First-principles data

Li2NiIO6 (space group R3, #146); r2SCAN+U (remark: the magnetic order is undecided); net spin moment 0.10 μB per atom